{"compound": "monoclinic Zr2TaTe6", "space_group": "No. 12", "method": "r²SCAN+D3(BJ)", "mean atomic volume [A^3/atom]": 29.4}
{"compound": "KHgBr3", "space_group": "Pm-3m", "method": "LDA", "E_f [eV atom⁻¹]": -1.23, "measured": "KHgBr3 (phase not stated): formation enthalpy -550.2 kJ/mol"}